Simulation summary

crystal; space group; system; functional; remark; result
copper dialuminide; I4/mcm; substitutional Li impurity at the Cu site (Li_{Cu}); RPBE on r2SCAN geometries; not checked against measurements; E_sol(Li), μ_Li = E_bulk(Li), μ_Cu = E_bulk(Cu) 0.58 eV
amorphous indium gallium zinc oxide with an atomic ratio of In:Ga:Zn = 1:3:2; -; O atom (bonded to 2 In and 2 Zn at 1.98 to 2.21 Å), defect-free, melt-quenched sample 2; r2SCAN with semicore states; "such values missed their lab check; a learned potential made the glass"; NQCC C_Q for ¹⁷O 2.62 MHz
dried amorphous SiO2, with strained, exposed Si and 1.4 free OH per nm²; -; "surface Si atom (bonded to 3 O, and to I of the adsorbate; 1.6 Å below the adsorbate-free surface's top heavy atom) beside reacted HfI4 (inserted into a surface Si-O bond), coverage 0.69 per nm²"; r2SCAN+rVV10; "one small patch, and a learned potential made the glass; the surface is metastable, as it has a lower form; other products may be lower"; "distance from Si to its nearest bonded O neighbour 1.63 angstrom; maximum Si–O bond length 1.65 angstrom; surface–adsorbate Si–I bond length 2.50 angstrom"
rearranged form of bare β-Si3N4(0001), after replacing 1.3 N per nm² by 3 Cl each; -; removal of one surface atom as SiCl4(g), 1.50 nm² cell; HSE06//r2SCAN+rVV10; "not checked against measurements; a rebuilt layer, which a real surface needn't reach; an upper bound"; energy required for removal at the least strongly held site found, any ligands being taken from the surface 9.44 eV
4H-SiC; P63mc; Y on Si's site, 4H polytype, charge 0, spin 1/2, on the quasi-cubic site of Si, about Cs symmetry, nucleus: C with 4 Si at 1.91 to 1.95 Å and 1 Y at 2.91 Å, 3.2 Å from the atom with the most spin; DD-PBE0 on HSE06 geometries; -; "carbon-13 contact hyperfine coupling 0.76 MHz; dipolar part of the ¹³C hyperfine interaction, (A∥ − A_iso)/2 3.24 MHz; integrated spin magnetization in the atom's Voronoi volume 0.029 electrons"
formation of NbBr4 and HBr from NbBr5 and a free H atom via gas-phase abstraction; -; -; r2SCAN-D4//ωB97X-D3(BJ); the same calculation in ωB97M-V missed its lab check on transition metals' reaction enthalpies; ΔH_rxn at 298 K -132.4 kJ/mol
bare TiN(100); -; "surface Ti atom (bonded to 5 N, and to F of the adsorbate; 0.1 Å above the adsorbate-free surface's top heavy atom; one of 2 alike) beside reacted octafluorocyclobutane (split into C4F6 (on Ti) and 2 × F (on Ti)), coverage 0.86 per nm²"; r2SCAN on r2SCAN+rVV10 geometries; other products may be lower; "ground-state q_Bader(Ti) 2.03 e; net Bader charge of the core-ionized titanium atom, core-hole charge included 1.67 e"
isolated Sc atom on free-standing Stone-Wales-defected graphene; -; at its adsorption site; r2SCAN+rVV10; this method missed its lab check; d⊥ from the sheet mid-plane 1.65 angstrom
gas-phase reaction Al(C2H5)2(dmap) → Al(CH3N(CH3)CHCH(CH3)O)(C2H5) + C2H6; -; dmap: 1-dimethylamino-2-propoxide; PBE0-D3(BJ); -; "absolute value of the TS imaginary frequency 601 cm^-1; C–H distance in the transition state, breaking bond 1.765 angstrom; Al–C distance in the transition state, breaking bond 2.25 angstrom; carbon-hydrogen distance in the activated complex (bond being formed) 1.264 angstrom"
a shorted capacitor of wurtzite Al0.67Sc0.33N (0001) between Al(111) electrodes; -; 16 cation planes thick, ordered alloy with zigzag chains of the rarer cation, fcc Al strained to fit the film, abrupt single-domain model, planes counted from the interface that the polarization points away from; r2SCAN+rVV10; "not checked against measurements; an electrode reconstructed"; "electronic density of states D(EF) in cation layer 1 0.029 per eV per cation; electronic density of states D(EF) in cation layer 2 0.0038 per eV per cation; electronic density of states D(EF) in cation layer 3 0.00052 per eV per cation; electronic density of states D(EF) in cation layer 4 9.7e-05 per eV per cation; electronic density of states D(EF) in cation layer 5 1.4e-05 per eV per cation; electronic density of states D(EF) in cation layer 6 2.4e-06 per eV per cation"
reactant complex (RC) for MoCl4 + CH3CH(CH3)OH → Mo(CH3CH(CH3)O)Cl3 + HCl (protolysis, gas phase); -; triplet state; ωB97M-V//ωB97X-D3(BJ); not checked against measurements; enthalpy at 298 K with respect to the infinitely separated reactants -86.0 kJ/mol
indium gallium oxide (amorphous, 3 In per 1 Ga); -; "O atom (bonded to 4 In; 2.63 Å from the defect) at an O vacancy holding two H (charge +2; as one H on metal and a hydroxyl; the missing O was bonded to 1 In and 2 Ga; nearest metals In at 1.8 Å, Ga at 1.8 Å, Ga at 2.7 Å, Ga at 2.9 Å and Ga at 3.5 Å)"; r2SCAN meta-GGA; "not checked against measurements; a learned potential made the glass; without the cell's charged background, about 0.2 eV higher per unit of positive charge; with the core hole its sign may differ"; "initial-state O 1s core-level binding energy shift relative to the O average in the defect-free film -0.18 eV; initial-state O 1s core-level binding energy shift relative to the same atom in the defect-free structure -0.02 eV"
indium(III) phosphide; -; substitutional Li impurity at the In site (Li_{In}), μ_tot(q = -1) = 1 μB, μ_tot(q = -2) = 0 μB; HISS; "from an extrapolated curve; such values missed their lab check"; "ΔE_rel at q = -1, initial geometry q = -2 0.39 eV; HR factor, q = -1, starting at the q = -2 geometry 26"
the gas-phase dissociative ionization e⁻ + Rh(OAc) → Rh⁺ + OAc + 2 e⁻; -; -; ωB97M-V//ωB97X-D3(BJ); "not checked against measurements; an atom's spin-orbit lowering may be too small"; minimum energy thermochemically required for the reaction at 0 K 10.96 eV
intermediate in the aqueous oxidation of the Ge-Ge bond of GeH2F-GeH3 (a cluster model of germanium) by H2O2; -; "3 further explicit waters, etchant at 1 mol/L, multistep oxidation; at this point: adduct"; B3LYP-D4/C-PCM; -; "Ge–Ge distance to the leaving group 2.441 angstrom; germanium–oxygen distance in the new bond 2.023 angstrom; entering group–reaction centre–leaving group bond angle 89 °"
V_O + H near the interface of a-Al2O3 on a-In3GaZn2O8; -; 0.4 angstroms inside the Al2O3 (amorphous) from interface 1; r2SCAN meta-GGA; "one site in one model; shallow levels aren't counted; the passivant doesn't stay bonded at the defect; includes a wider rearrangement of the stack; its depth differs with its charge"; only stable charge state within the gap of amorphous In3GaZn2O8 3 e